beta-TaNO (P2$_1$/c, No. 14), substitutional La on the Ta site, site fraction 1/8 | r2SCAN+rVV10 (remark: doubtful: it includes the strain energy of another functional's geometry) | substitution energy E$_{sub}$ 2.8 eV
LaCuO3 (R-3c), As substituting for Cu, 1 in 8 | DFT-HSE06 (remark: doubtful: the cells may differ in a second way, such as a distortion that only some of them made, so their differences needn't come from the stated change) | substitution energy E$_{sub}$ -6.5 eV
CuAu I, substitutional In on the Au site, site fraction 1/16 | DFT-PBEsol | substitution energy E$_{sub}$ 0.0 eV
gamma-Ti3O5 (C2/c), N substituting for O (site 1 of 3), 1 in 20 | DFT-HSE06 | substitution energy E$_{sub}$ 2.3 eV
SnB4O7 (Pmn21), Zn substituting for B (site 1 of 2), 1 in 16 | MS-B86bl (remark: doubtful: it includes the strain energy of another functional's geometry) | substitution energy E$_{sub}$ 4.8 eV
Cu$_6$Ba$_2$P$_3$ (P-62m, No. 189), substitutional Ca on the Ba site, site fraction 1/6 | mBEEF (remark: doubtful: it includes the strain energy of another functional's geometry) | substitution energy E$_{sub}$ 1.0 eV
CuCo$_4$Nb (F-43m, No. 216), substitutional Ir on the Co site, site fraction 1/16 | DFT-HSE06 (remark: doubtful: the cell isn't fully relaxed) | substitution energy E$_{sub}$ -1.1 eV
SnCu$_3$ (P6$_3$/mmc, No. 194), substitutional Ir on the Sn site, site fraction 1/6 | MS-B86bl (remark: doubtful: it includes the strain energy of another functional's geometry) | substitution energy E$_{sub}$ 1.0 eV
GeO2 (I-4), P substituting for O (site 2 of 2), 1 in 24 | DFT-HSE06 | substitution energy E$_{sub}$ 4.1 eV
MoWS$_3$Se (P-6m2, No. 187), substitutional vanadium on the W site (site 2 of 2), site fraction 1/6 | DFT (LDA) (remark: doubtful: it includes the strain energy of another functional's geometry) | substitution energy E$_{sub}$ -0.3 eV
Nb4RhPt3 (P4/mmm), Zr substituting for Nb (next to 4 Nb and 8 Pt), 1 in 16 | r2SCAN+SOC (remark: doubtful: it includes the strain energy of another functional's geometry) | substitution energy E$_{sub}$ -0.4 eV
CrCoMgS$_4$ (Imma, No. 74), substitutional Bi on the S site (next to 2 Co, 1 Cr and 1 Mg), site fraction 1/16 | TM (remark: doubtful: it includes the strain energy of another functional's geometry) | substitution energy E$_{sub}$ 4.3 eV
Sb$_2$Se$_2$Te (R3m, No. 160), substitutional As on the Se site (6-fold site), site fraction 1/14 | HSE06+D3(BJ) (remark: doubtful: it includes the strain energy of another functional's geometry) | substitution energy E$_{sub}$ 1.1 eV
Ca5Ir3O12 (P-62m), Cl substituting for O (4-fold site), 1 in 24 | DFT (LDA) (remark: doubtful: it includes the strain energy of another functional's geometry) | substitution energy E$_{sub}$ 1.7 eV
geikielite (TiMgO$_3$) (R-3, No. 148), substitutional Pd on the Mg site, site fraction 1/8 | DFT-HSE06 | substitution energy E$_{sub}$ 5.8 eV
Cd2SeTe (P3m1), S substituting for Te, 1 in 9 | r2SCAN+rVV10 | substitution energy E$_{sub}$ -0.7 eV
ordered ScAs$_{0.5}$Sb$_{0.5}$ (P6$_3$/mmc, No. 194), substitutional Bi on the Sb site, site fraction 1/8 | DFT-PBEsol | substitution energy E$_{sub}$ 0.5 eV
MgAgAs-type PtTiGe, substitutional Rh on the Ti site, site fraction 1/8 | MACE-MPA-0+D3(BJ) (machine-learned potential) | substitution energy E$_{sub}$ 2.6 eV
MoWSeTe$_3$, substitutional S on the Te site (site 1 of 3) in a sheet, site fraction 1/18 | DFT-HSE06 (remark: doubtful: it includes the strain energy of another functional's geometry) | substitution energy E$_{sub}$ -1.0 eV
MnIr8 (I4/mmm), Ni substituting for Ir (next to 10 Ir and 2 Mn), 1 in 24 | DFT-PBEsol | substitution energy E$_{sub}$ 0.3 eV
L12 NbRu3 (Pm-3m), As substituting for Nb, 1 in 8 | r2SCAN+SOC (remark: doubtful) | substitution energy E$_{sub}$ 1.7 eV
ordered HfSe$_{1.75}$Te$_{0.25}$ (P3m1, No. 156), substitutional As on the Se site (site 6 of 7), site fraction 1/21 | N12 (remark: doubtful: it includes the strain energy of another functional's geometry) | substitution energy E$_{sub}$ 2.0 eV
GaCo$_4$Y$_2$Ge$_3$ (C222, No. 21), substitutional Al on the Ge site (4-fold site), site fraction 1/9 | GAM (remark: doubtful: it includes the strain energy of another functional's geometry) | substitution energy E$_{sub}$ 0.2 eV
CuZnP2O7 (C2), As substituting for O (site 1 of 4), 1 in 28 | SevenNet-l3i5 (machine-learned potential) | substitution energy E$_{sub}$ 4.5 eV
ZrNbSn2S8 (Pm), Bi substituting for Sn (site 2 of 2), 1 in 8 | r2SCAN+D3(BJ) | substitution energy E$_{sub}$ 0.4 eV
GaCsP (Immm, No. 71), substitutional Ge on the P site, site fraction 1/10 | DFT-r2SCAN | substitution energy E$_{sub}$ 1.4 eV
Ti4Fe3Ni (Pmmm), Zr substituting for Ti (next to 8 Fe), 1 in 16 | DFT-HSE06 | substitution energy E$_{sub}$ 0.8 eV
InGaAl2Sb4 (P-42m), Ge substituting for In, 1 in 6 | DFT-r2SCAN | substitution energy E$_{sub}$ 0.6 eV
Ag2S (Cmcm), Pb substituting for Ag (6-fold site), 1 in 16 | optB88-vdW (remark: doubtful: it includes the strain energy of another functional's geometry) | substitution energy E$_{sub}$ 0.5 eV
bcc V, substitutional Pb dopant, site fraction 1/54 | DFT-r2SCAN (remark: doubtful) | substitution energy E$_{sub}$ 0.0 eV
fergusonite YNbO4 (C2/c), V substituting for Y, 1 in 8 | DFT-r2SCAN | substitution energy E$_{sub}$ 5.3 eV
MoCo$_2$Si$_3$ (R3m, No. 160), substitutional Ge on the Si site (site 1 of 3), site fraction 1/12 | DFT (LDA) (remark: doubtful: it includes the strain energy of another functional's geometry) | substitution energy E$_{sub}$ 0.6 eV